Computed values

Calculations on Ti2Ge [I4/mcm, No. 140] with r2SCAN yield a lattice parameter along the a axis of 6.183 angstrom and a cell length c of 5.066 angstrom. With SOGGA11, we obtain for IrPdZnSn [I-4m2, No. 119] an average DOS within approximately ±0.4 eV of the Fermi level of 0.363 states/eV per atom. Calculations on the (101) facet of Nb4Sn3 [I4/mmm, No. 139] (10.6 Å slab) with PBEsol yield a work function φ of 3.8 eV. Calculations on a substitutional Hf impurity at the Ni site (HfNi) in ilmenite-type nickel titanate (1 of 8 replaced) with r2SCAN+rVV10 (remark: not the ground state) yield a total magnetization of the cell of 12 μB and a maximum atom-resolved spin moment of 1.600 μB. With HSE06, we obtain for the neutral Ba vacancy (VBa) in Ba2Mg3Zn [R-3m, No. 166] (24 atoms per supercell) an average DOS within approximately ±0.4 eV of the Fermi level of 0.718 states/eV per atom. With r2SCAN, we obtain for Zr substituting for Y (site 2 of 2) in LaY4Cu5 [P4/mmm] (1 in 16) an average DOS within approximately ±0.4 eV of the Fermi level of 0.692 states/eV per atom. Calculations on the (100) surface of In4AlSb5 [I-4m2] (6.9 Å film) with HSE06 yield an avg. NN distance rNN of 2.784 angstrom, a slab thickness d between the centres of the outermost atoms of 5.177 angstrom and a shortest interatomic distance d_min of 2.661 angstrom. With LDA, we obtain for a substitutional Mn impurity at the Si site (MnSi) in Ge7Si [P1, No. 1] (1 of 4 replaced) a calculated HOMO-LUMO gap of 0.000 eV. Calculations on the (110) facet of Zr4MnRh3 [P4/mmm, No. 123] (4.6 Å slab) with r2SCAN+rVV10 (remark: doubtful: it includes the strain energy of another functional's geometry) yield a surface energy of 2.0 J m⁻². With HSE06, we obtain for K3LaF6 [C2/m, No. 12] a formation enthalpy of -3.4 eV per atom. Calculations on Co3Ni [I4/mmm, No. 139] with r2SCAN yield a net spin moment of 1.6 μB per atom. Calculations on the (11-20) facet of ScCuSe2 [P3m1, No. 156] (7.8 Å slab) with HISS (remark: doubtful: it includes the strain energy of another functional's geometry) yield a surface energy of 0.6 J m⁻².